First-principles data

| Compound | Space group | Case | Functional | Remark | Result |
|---|---|---|---|---|---|
| Ni<sub>3</sub>Si (trinickel silicide) | Pm-3m, No. 221 | diffusion of interstitial Ar, at rest Ar takes a site of Si and pushes that atom out | r2SCAN+rVV10 + harmonic transition-state theory on rescaled r2SCAN geometries and vibrations | not checked against measurements; the lowest interstitial has a host atom off its site, which may take a high barrier to reach; in the undisturbed crystal it would dissolve less, bind to vacancies more strongly and perhaps move faster; the small cell strains the interstitial, raising its energy; the small cell strains the saddle, raising its energy; most of the impurity would be trapped at vacancies, so a measured diffusivity would be lower; reaching this path from the most stable site may cost more | log10 of the diffusivity in m²/s (100 °C) -17.5; log10 of the diffusivity in m²/s (400 °C) -13.4; log10 of the diffusivity in m²/s (800 °C) -11.4; activation energy of diffusion (Arrhenius slope at 400 °C) 0.69 eV; log10 of the diffusion prefactor D0 in m²/s (400 °C) -8.2 |
| amorphous indium gallium oxide with an atomic In:Ga ratio of 1:1 | - | Ga atom (bonded to 4 O at 1.82 to 1.91 Å) (the 2nd highest in coupling of 3 such), defect-free, quenched sample 6 | r2SCAN with semicore states | such values missed their lab check; a learned potential made the glass | quadrupole coupling C_Q of ⁷¹Ga 13.5 MHz |
| monoclinic zirconia | P2<sub>1</sub>/c, No. 14 | O-site C next to Zr-site Ti, charge -1, spin 1/2, on the O site with 4 Zr at a mean 2.21 Å, about C1 symmetry, nucleus: Ti with 6 O at 1.91 to 2.42 Å and 1 C at 1.99 Å, part of the defect, 1.99 Å from the atom with the most spin | HSE06 hybrid DFT | transition-metal guests' couplings missed their lab check; this charge is never the stable one; much of the isotropic part may be the PAW potential's error; the orbital term is left out, and may be large | principal ⁴⁷Ti hyperfine value (smallest in size) 0.55 MHz; principal ⁴⁷Ti hyperfine value (middle in size) 1.92 MHz; principal ⁴⁷Ti hyperfine value (largest in size) 2.55 MHz; core-polarization part of the isotropic ⁴⁷Ti hyperfine coupling -2.28 MHz |
| beta-gallium oxide | - | Ga-site Ca next to O-site Cl, charge 0, on the Ga site with 6 O at 1.94 to 2.07 Å and the O site with 3 Ga at 1.84 to 1.94 Å, atom: Cl with 2 Ga at 2.24 to 2.39 Å, 1 Ca at 2.55 Å and 3 O at 2.74 to 2.85 Å, part of the defect | PBEsol ΔSCF on r2SCAN geometries | such values missed their lab check, which had only other elements | core-level Cl 2p binding-energy shift (relative to Cl on O's site at charge +1) -0.47 eV |
| (0001) face of hexagonal La<sub>2</sub>O<sub>3</sub>, initially bare, after each of 3.3 O per nm² is replaced by 2 Cl | - | removal of one surface atom as LaCl3(g), 1.20 nm² cell | rev-vdW-DF2//r2SCAN+rVV10 | not checked against measurements; a rebuilt layer, which a real surface needn't reach; an upper bound | removal energy (at the easiest site found, with any ligands taken from the surface) 6.33 eV |
| a single Ga adatom on θ-TaN(0001), with a full layer of NH in the places of the next N | - | - | rev-vdW-DF2 | an idealized termination | distance to the nearest N atom (at the easiest hop's saddle) 2.15 Å; height above the clean surface's outermost atom (at the easiest hop's saddle) 0.64 Å; Bader charge (at the easiest hop's saddle) 0.55 e; magnitude of its Hirshfeld spin moment (at the easiest hop's saddle) 0.00 μB |
| BN (boron nitride) | F-43m, No. 216 | B-site Si next to a vacant B site, charge -1, spin 1/2, about Cs symmetry, nucleus: N with 4 B at 1.56 to 1.59 Å, 2.43 Å from the atom with the most spin | HSE06 hybrid DFT | - | net p spin on the atom (in its PAW sphere) 0.032 electrons |
| adsorbed HCOO on the rhodium (211) surface already bearing 1.7 methylcyclopentadienyl groups per square nanometer | - | 1.78 nm² cell | RPBE//rev-vdW-DF2 | the same calculation in rev-vdW-DF2 missed its lab check on clean surfaces; the layer has a lower arrangement that the search missed | formation energy (against H2O(g), CH4(g) and H2(g)) 1.31 eV |
| HfC (hafnium carbide) | Fm-3m, No. 225 | C-site Zn, rich limits set by the pure elements or spontaneous vacancies, ignoring other compounds | optB86b-vdW on r2SCAN geometries | not checked against measurements | solution energy (Hf-rich, Zn from bulk Zn) 2.27 eV; solution energy (C-rich, Zn from bulk Zn) 3.69 eV |
| surface reaction HCOOH(ads) → HCO(ads) + OH(ads) on CO-covered Mo(110) (7.1 CO per nm²) | - | 1.12 nm² cell | rev-vdW-DF2 | this method missed its lab check on clean surfaces' barriers | activation barrier from the adsorbed reactant 0.44 eV; energy of the transition state less that on the clean surface, both relative to the gas 0.46 eV |
| m-hafnium oxide | - | O-site S next to Hf-site Y, charge -1, on the O site with 3 Hf at 2.04 to 2.14 Å, atom: S with 4 Hf at 2.38 to 3.17 Å, 8 O at 2.66 to 2.99 Å and 1 Y at 2.67 Å, part of the defect | r2SCAN meta-GGA | - | Bader charge of S (ground state) -1.16 e |
| anatase (titanium dioxide) | - | Ti-site Co, charge 0, spin 1/2, about C2v symmetry, nucleus: O with 1 Co at 1.92 Å and 2 Ti at 1.92 Å, 1.92 Å from the atom with the most spin | HSE06 hybrid DFT | a lower, rearranged state exists | isotropic ¹⁷O hyperfine coupling a 0.78 MHz; axial ¹⁷O hyperfine coupling b (A∥ = a + 2b) 3.12 MHz; net spin on the atom (in its Voronoi cell) -0.022 electrons; net p spin on the atom (in its PAW sphere) -0.019 electrons |
| Si(100)-(2×1), with one H on each dimer atom, then modified (added HCl: 2.5 per nm²) | - | recoil ejection of SiHCl from the surface, kick along the outward normal to the group SiHCl as a whole, which has 2 Si-Si bonds to the surface and whose Si lies 3.12 Å below the highest atom, 1.18 nm² cell at 0 K, one trajectory after a recoil of 7.115 eV | r2SCAN molecular dynamics | - | gain in potential energy (at 12.81 fs) 0.97 eV; gain in potential energy (at 25.02 fs) 2.24 eV; gain in potential energy (at 40.3 fs) 3.51 eV; gain in potential energy (at 60.1 fs) 4.80 eV; gain in potential energy (at 97.5 fs) 5.68 eV; gain in potential energy (at 143.7 fs) 5.06 eV |
| 6-atom Mg cluster on clean Ge(100), p(2×2) asymmetric-dimer reconstruction | - | lowest flat-lying form | r2SCAN+rVV10 | an atom lies within the surface; the flat form isn't level | shortest Mg-Mg distance within the cluster 2.94 Å; shortest distance to a surface Ge atom 2.65 Å; net Hirshfeld spin moment on the cluster 0.0 μB; adhesion energy against the free cluster frozen in this shape (positive if bound) 10.04 eV |
| amorphous InGaZnO<sub>4</sub> surface with an OH density of 6.9 nm⁻² | - | reaction O-In(acac)2* + H2O → O-In(OH)(acac)* + Hacac (co-reactant's ligand exchange; following O-H* + In(acac)3 → O-In(acac)2* + Hacac; the grafted In is bonded to two O of the surface), 1.16 nm² cell | r2SCAN+rVV10 | this method missed its lab check on barriers; a higher saddle may lie on the way; one patch of a glass that a learned potential made; the path ends above the lowest product, and the step's own rise may be far lower | overall barrier (largest rise from any state to a later one, desorption included) 2.25 eV |
| bare GaN(10-10) | - | intact adsorbed acetylacetone (enol), coverage 1.01 per nm² | r2SCAN on r2SCAN+rVV10 geometries | at best metastable, as a reacted form is lower | shift of the vacuum level by the adsorbate (relative to the adsorbate-free surface) -0.38 eV |